At the transition-state theory on ωB97M-V//PBE0-D3(BJ) level, the gas-phase reaction In(iPr)Cl2 → InHCl2 + propene (remark: not checked against measurements) shows a decadic logarithm of k∞ in s⁻¹ at a temperature of 200 °C of -9.9, a decadic logarithm of k∞ in s⁻¹ at a temperature of 300 °C of -5.9 and a decadic logarithm of k∞ in s⁻¹ at a temperature of 400 °C of -3.0.
According to PBEsol on r²SCAN+rVV10 geometries, Si impurity replacing Zr at the 180° DW on (100) in the polar o-phase (Pca2_1) of ZrO2 (tetragonal mode preserved across the wall, polar layers in registry, charge state 0, defect at (0, 0, 0) in the nonpolar parent cell, one defect per 51 Å² of wall, wall motion with O remaining inside its cation tetrahedron) (remark: not checked against measurements; the defect partly reverses its neighbours; the wall slides freely from some places; the fixed cell favours places midway through a step; depends on the cell's width; a well on the path isn't counted; only estimated from the clean wall's barrier) has an overall migration barrier of the domain wall past the defect in the easier direction of 0.574 eV and an overall energy barrier for the domain wall to pass the defect, harder direction of 0.977 eV.
At the r²SCAN-D4/SMD//B3LYP-D4 level, the reaction HF + SiH3(GeH3) → GeH2F(SiH3) + H2 in aqueous solution (undissociated solutes at 1 mol L⁻¹ in pure water, no explicit solvent molecules) (remark: checked against only a few measurements; the continuum hydrates HF too weakly) shows a ΔG of reaction (25 °C) of -29.1 kJ mol⁻¹.
At the transition-state theory with Eckart tunneling on ωB97M-V//ωB97X-D3(BJ) level, the gas-phase protolysis WH2Cp2 + CH3OH → WH(CH3O)Cp2 + H2 (remark: this method missed its lab check on rates) shows a log10 P_rxn (per collision, T = 100 °C, high-pressure limit) of -36.3, a log10 P_rxn (per collision, T = 200 °C, high-pressure limit) of -29.8, a log10 P_rxn (per collision, T = 300 °C, high-pressure limit) of -25.4 and a log10 P_rxn (per collision, T = 400 °C, high-pressure limit) of -22.3.
At the DD-RSH-CAM level, an interstitial H atom in polar orthorhombic ZrO2 shows a nearest-neighbour H–O distance, charge state +1 of 0.97 Å and a nearest-neighbour H–Zr distance, charge state -1 of 1.99 Å.
At the r²SCAN+rVV10 level, the reaction NH2* + aniline → NHPh* + NH3 (surface group's replacement) on NH2-terminated α-cristobalite SiO2(101) (4.9 groups per nm²) (simulation box cross-sectional area: 1.63 nm2) (remark: the surface is metastable, as it has a lower form) shows an E_HOMO (slab, vs. vacuum, before reaction) of -5.93 eV, a lowest unoccupied eigenvalue of the slab prior to the step (E_vac = 0) of -0.50 eV, a position of the slab's highest filled level on the vacuum scale following the reaction and release of any volatile product of -5.04 eV and a lowest unoccupied energy level of the product slab with respect to vacuum, without any gaseous by-product of -0.91 eV.
According to PW6B95-D3(BJ)//ωB97X-D3(BJ), the gas-phase protolysis Rh(CH2CHCH2)3 + HN(CH3)2 → Rh(CH2CHCH2)2(N(CH3)2) + CH3CHCH2 (remark: the same calculation in ωB97M-V missed its lab check on activation energies) has a ΔH‡(298 K) relative to separated reactants on the singlet surface of 76.6 kJ mol⁻¹.
According to r²SCAN ΔSCF, a Ga atom (neighbours O at 1.82, 1.83, 1.98, 1.98 and 2.15 Å; nearest metal In at 3.03 Å; 2.52 Å from the defect) at interstitial H (charge +1; as a hydroxyl; nearest metals Ga at 2.5 Å, In at 2.7 Å, In at 2.8 Å, Ga at 3.1 Å and In at 3.1 Å) in amorphous InGaZnO4 (remark: not checked against measurements; a learned potential made the glass; without the cell's charged background, about 0.2 eV higher per unit of positive charge) has a Ga 2p core-level binding energy shift relative to the Ga average in the defect-free film of 0.23 eV.
At the r2SCAN meta-GGA level, W solute at the bcc Mo Σ13 (510)[001] STGB (with 1.32 solute atoms per square nanometre) (remark: this method missed its lab check; the solute's site lies off the boundary plane) shows an E_seg at the most stable site (reference: most stable site in bulk Mo, negative = bound) of 0.03 eV.
At the rev-vdW-DF2 level, adsorbed MoCl5 on bare W(110) (coverage 0.88 × 10¹⁴ cm⁻², molecular state) (remark: at best metastable, as a reacted form is lower in r2SCAN+rVV10) shows a shortest bond length between an Mo atom of the adsorbate and an W atom of the surface of 2.60 Å.
At the transition-state theory on r²SCAN+rVV10 level, the reaction O-H* + Hf(NMe2)4 → O-Hf(NMe2)3* + HNMe2 (Hf(NMe2)4 = tetrakis(dimethylamido)hafnium) at a full inhibitor layer of 3-hexyne (bound by hexyne + H* → C6H11*; 2.8 per nm²) on OH-covered Cu2O(100) (5.6 bridging OH per nm²), a model for native Cu oxide (A = 1.43 nm², P = 10 Pa) (remark: not checked against measurements; with estimated vibrations) shows an Arrhenius activation energy at 250 °C, relative to the adsorbed state of 1.71 eV, a log10(A / s⁻¹) for the reaction from the adsorbed state at 250 °C of 9.9, a log10(k/s⁻¹) from the adsorbed state at 250 °C of -6.6, a log10(k_rev/s⁻¹) at 250 °C of 11.6 and a base-10 logarithm of the reactive sticking coefficient, 250 °C of -21.1.
According to r²SCAN-D4//PBE0-D3(BJ), the gas-phase reaction SiCl2(NMe2)2 → SiCl2(NMe2) + NMe2 (remark: not checked against measurements) has a BDE_298 of 369.7 kJ mol⁻¹.
According to r²SCAN+rVV10, a C atom (in C2H3O; bonded to O and C, and to Si and Ni of the surface) of reacted acetic acid (split into C2H3O (on Ni and Si) and OH (on Si)) on bare, unpassivated NiSi(010) (space group No. 62, Pnma setting, b shortest) (adsorbed at an areal density of 0.89/nm²) (remark: the thin slab distorts; the surface is metastable, as it has a lower form; other products may be lower) has a carbon–oxygen bond length of 1.37 Å, a C–C bond length of 1.50 Å, a d(C–Si_surf) of 1.86 Å, a d(C–Ni_surf) of 2.21 Å and a vertical distance above the highest heavy atom of the adsorbate-free surface of 1.4 Å.
At the r²SCAN+rVV10//rev-vdW-DF2 level, the loss of one H atom from adsorbed CHCHC to the Rh(211) surface, leaving CCHC* and H* (remark: not checked against measurements; the slab's lower magnetic state isn't used) shows a reaction energy at infinite separation of the adsorbed species of 0.32 eV.
At the r²SCAN+rVV10 level, the reaction Si-CH3 + HF → Si-F + CH4 of one molecule with one Si-CH3 bond in organosilicate glass (SiCOH) with two methyl groups to three Si (modelled as Si27C18O45H54) (at one 1.83 Å bond picked for a low transition state, with the attacked Si bonded to 3 O and 1 C, and the leaving C to 3 H and 1 Si at angles of 109°, 110° and 113° to the bond, with the molecule beside it, before it reacts) (remark: the glass is a bond-switching model) shows a QTAIM charge of the attacked Si center of 3.15 e, a QTAIM charge of the leaving C atom of -0.73 e, a partial charge (Bader) on the molecule's F of -0.81 e and a Bader charge on the transferred H atom of 0.76 e.
At the transition-state theory with Eckart tunneling on ωB97M-V//ωB97X-D3(BJ) level, the reaction of ZrCl4 with H2O2 to form Zr(OOH)Cl3 and HCl in the gas phase (remark: this method missed its lab check on rates) shows a log10 P_rxn (per collision, T = 100 °C, high-pressure limit) of -4.7, a log10 P_rxn (per collision, T = 200 °C, high-pressure limit) of -4.7, a log10 P_rxn (per collision, T = 300 °C, high-pressure limit) of -4.7 and a log10 P_rxn (per collision, T = 400 °C, high-pressure limit) of -4.6.
According to r2SCAN meta-GGA, an O atom (bonded to 3 In and 1 Zn; 2.93 Å from the defect) at an O vacancy (charge 0; the missing O was bonded to 2 In and 2 Zn; nearest metals Zn at 1.6 Å, In at 2.0 Å, Zn at 2.1 Å, In at 2.3 Å and Zn at 3.4 Å) in In-Zn-O in the amorphous phase (In:Zn at. ratio 1:1) (remark: such values missed their lab check; a learned potential made the glass; it may ionize in a larger cell) has an oxygen-17 quadrupolar coupling C_Q of -2.42 MHz and an EFG asymmetry parameter η of 0.67.
At the harmonic transition-state theory on r²SCAN+rVV10//rev-vdW-DF2 level, scission of surface-bound Rh(CO)2 into surface-bound Rh(CO) and CO on the Al/Rh termination of RhAl(110) (remark: the same calculation in rev-vdW-DF2 missed its lab check on barriers) shows a base-10 logarithm of the forward reaction rate constant in s⁻¹ at 200 °C of 6.8, a base-10 logarithm of the forward reaction rate constant in s⁻¹ at 300 °C of 8.0, a base-10 logarithm of the forward reaction rate constant in s⁻¹ at 400 °C of 8.8 and a 300 °C reverse rate constant per site at unit coverages, log10(k/s⁻¹) of 10.2.
At the optB88-vdW//r²SCAN+rVV10 level, the reaction Ru(PhEt)(Et-chd) → Ru(PhEt)* + Et-chd (Ru(PhEt)(Et-chd) = (1-ethyl-1,4-cyclohexadiene)(ethylbenzene)ruthenium) on amorphous Si3N4 surface with 4.3 NH2 nm⁻² and 4.3 NH nm⁻² (1.16 nm² of surface per supercell) (remark: r2SCAN+rVV10 missed its lab check on barriers; a lower path may exist; an approximate top, which may be no true saddle; crowded by its periodic images; its edge-sharing tetrahedra may be unusually reactive; one patch of a glass that a learned potential made; the slab has a lower form) shows a reaction barrier from the adsorbed state of 2.12 eV.
At the LAK on r²SCAN geometries level, an O atom (bonded to 2 Ga and 1 Zn; 2.85 Å from the defect) (the lower in coupling of 2 such) at an O vacancy holding two H (charge 0; as two H on metals; the missing O was bonded to 3 Ga; nearest metals Ga at 1.6 Å, Ga at 2.2 Å, Ga at 3.1 Å, Zn at 3.2 Å and Ga at 3.3 Å) in amorphous Ga-Zn oxide (Ga:Zn = 2:1) (remark: such values missed their lab check; a learned potential made the glass) shows an oxygen-17 quadrupolar coupling C_Q of 3.01 MHz.
At the HSE06 hybrid DFT level, an interstitial B atom in corundum-type Ga2O3 (using elemental reference phases for the atomic chemical potentials) (remark: a lower state may be missing; not checked against measurements) shows an E_form (EF at midgap) of -2.40 eV, an energetically most favorable charge state, Fermi level halfway between VBM and CBM of 3 e, a formation energy E_f of the defect with charge +3 for a Fermi level at the top of the valence band of -9.36 eV and a formation energy E_f of the defect with charge +1 for a Fermi level at the top of the valence band of -0.60 eV.
At the HISS level, an interstitial F atom complexed with a Si vacancy defect in zinc-blende SiGe (ordered compound, not a random alloy, M_tot(q = -1) = 2 μB, M_tot(q = -2) = 1 μB) (remark: the same atoms are lower as another defect; the spin is unsure; this method missed its lab check) shows an E(-/2-) - E_VBM of 1.30 eV and an E_CBM - E(-/2-) of 0.05 eV.
At the r²SCAN+rVV10 level, polar orthorhombic (Pca21) HfO2 ((101) film at 0% biaxial strain, uniform polarization reversal with the polar and spacer layers swapping roles) (remark: this method missed its lab check; real films switch at far lower fields) shows a theoretical intrinsic coercivity from the steepest slope of the polarization-reversal path, forward of 16.2 MV/cm and an intrinsic coercive field from the maximum slope of the switching path, backward of 16.2 MV/cm.
According to ωB97M-V//ωB97X-D3(BJ), the gas-phase ligand exchange Pt(MeCp)(CH3)3 + AlCl3 → Pt(MeCp)(CH3)2Cl + Al(CH3)Cl2 (remark: not checked against measurements) has an enthalpy of reaction at 298 K of 62.8 kJ mol⁻¹, a Gibbs free energy change for the reaction at 100 °C and 1 bar of 58.7 kJ mol⁻¹, a Gibbs free energy change for the reaction at 200 °C and 1 bar of 57.5 kJ mol⁻¹, a Gibbs free energy change for the reaction at 300 °C and 1 bar of 56.3 kJ mol⁻¹ and a Gibbs free energy change for the reaction at 400 °C and 1 bar of 55.0 kJ mol⁻¹.